With HSE06 hybrid DFT, we obtain for Ga on Si's site next to Se on Si's site in diamond cubic Si (Fd-3m) (charge 0, spin 1/2, about C3v symmetry, nucleus: Si with 4 Si at 2.36 Å, 5.84 Å from the atom with the most spin, mean of 3 alike) (remark: probably depends on the cell's size; the isotropic part lacks core polarization) an isotropic ²⁹Si hyperfine coupling a of -17.0 MHz and an axial ²⁹Si hyperfine coupling b (A∥ = a + 2b) of -0.27 MHz.